Calculated properties

compound & theory & remark & thermochemical threshold E$_{th}$(0 K) [eV] \\
\hline
electron-attachment-induced fragmentation of gaseous Sn(SH) into SH⁻ and a neutral tin atom & PBE0-D3(BJ)//ωB97X-D3(BJ) & not checked against measurements; an atom's spin-orbit lowering may be too small & 0.83 \\
ionizing electron–Ni(N$_2$) collision yielding N$_2$⁺ + Ni + 2e in the gas phase & B2GP-PLYP-D3(BJ)//ωB97X-D3(BJ) & not checked against measurements & 17.04 \\
electron-attachment-induced fragmentation of vapor-phase Ru(O)H into RuO⁻ and neutral H & CCSD(T)//ωB97X-D3(BJ) & not checked against measurements; some of this molecule's thresholds have a large triples correction & 1.33 \\
gas-phase dissociative ionization e⁻ + MoEtCl → MoEt⁺ (rearranged) + Cl + 2 e⁻ & B2GP-PLYP-D3(BJ)//ωB97X-D3(BJ) & not checked against measurements & 11.04 \\
electron-impact ion-pair formation from gas-phase AsH$_2$ giving AsH⁺ and H⁻ & B2GP-PLYP-D3(BJ)//ωB97X-D3(BJ) & not checked against measurements & 11.83 \\
gas-phase dissociative electron attachment e⁻ + SnF4(NHMe2) → SnF3(NHMe2) + F⁻ & ωB97M-V//ωB97X-D3(BJ) & not checked against measurements & 1.44 \\
Cl⁻ production by DEA to gas-phase AuCl(N$_2$) with Au(N$_2$) as the neutral fragment & r2SCAN-D4//ωB97X-D3(BJ) & not checked against measurements; a ligand is only loosely held, with no true bond & 0.92 \\
gas-phase dissociative ionization e⁻ + YCl3(OMe2) → YCl3 + Me2O⁺ + 2 e⁻ & r2SCAN-D4//ωB97X-D3(BJ) & not checked against measurements & 10.85 \\